Calculated properties

According to r2SCAN, TlBa2ReO6 (P21/c) has a ΔHf of -2.27 eV per atom.
According to r²SCAN+U, Mg3Co2Mn2O8 (C2/m) has a ΔHf of -2.21 eV per atom.
At the HSE06+D3 level, TlBi4In6SbS18 (Pm) shows a ΔHf of -0.54 eV per atom.
At the PBE0 level, Ba7Ca8Ni(O2)16 (P1) (no spin) shows a ΔHf of -1.83 eV per atom.
At the HSE06+D3 level, TlCd2InO2(OH)4F2 (P1) shows a ΔHf of -1.37 eV per atom.
At the r2SCAN level, NdAsO3 (Pnma) shows a ΔHf of -2.51 eV per atom.
At the r2SCAN level, Mo3ReSi8 (P4/mmm) shows a ΔHf of -0.42 eV per atom.
At the r²SCAN+rVV10 level, Mg2ZrTiN4 (P2/m) shows a ΔHf of -1.61 eV per atom.
At the r2SCAN level, Zr14O3N13 (Pm) shows a ΔHf of -2.13 eV per atom.
According to r2SCAN, Li4CaCr3O12 (I-4) has a ΔHf of -2.18 eV per atom.
At the r2SCAN level, MnAl30HfO48 (P1) shows a ΔHf of -3.17 eV per atom.
At the r²SCANh level, Rb7Ce4GdS12 (P2/m) shows a ΔHf of -2.00 eV per atom.
According to r²SCAN+rVV10, Ba4La3H17 (R-3) has a ΔHf of -0.66 eV per atom.
According to r2SCAN, HfTiNb2C4 (Cmmm) has a ΔHf of -0.85 eV per atom.
At the rev-vdW-DF2 level, Tl2CaO2 (R-3m) shows a ΔHf of -1.68 eV per atom.
At the r2SCAN level, KSrCaNF2 (P-3m1) shows a ΔHf of -2.40 eV per atom.
According to HSE06, BaBiMn3AlO7 (P31c) has a ΔHf of -2.15 eV per atom.
At the r2SCAN level, BaSrNiCu2 (Cmcm) shows a ΔHf of 0.04 eV per atom.
According to r²SCAN+rVV10, TlScAl4CSe6 (F-43m) has a ΔHf of -1.01 eV per atom.
According to r²SCAN+rVV10, Pb2Sc5Zr2N6 (P63/mmc) has a ΔHf of -1.79 eV per atom.
At the r2SCAN level, Ti2W2AlC3 (P63/mmc) shows a ΔHf of -0.58 eV per atom.
According to HSE06, Cs2CuAlCl6 (C2/c) has a ΔHf of -1.72 eV per atom.
According to r2SCAN, Zr4MoGe3 (I4/mcm) has a ΔHf of -0.75 eV per atom.
At the HSEsol level, LiGdCu8Mg2Si4Te4Se12 (Pm) shows a ΔHf of -0.65 eV per atom.
At the HSEsol level, SrCaZrTiN4 (P4mm) shows a ΔHf of -1.52 eV per atom.
At the HSE06 level, Mg6TiO8 (Fm-3m) shows a ΔHf of -2.87 eV per atom.
According to r2SCAN, NbPt3 (I4/mmm) has a ΔHf of -0.71 eV per atom.
At the r2SCAN level, Na2MgO2 (Ibam) shows a ΔHf of -1.93 eV per atom.
According to r2SCAN, LuMgScTiO6 (R-3) has a ΔHf of -3.47 eV per atom.
At the r2SCAN level, V3B7 (C2/m) shows a ΔHf of -0.67 eV per atom.
According to r2SCAN, Mg9Al (P-6m2) has a ΔHf of 0.02 eV per atom.
At the r2SCAN level, Ca3Lu2Ge5 (Pnma) shows a ΔHf of -0.77 eV per atom.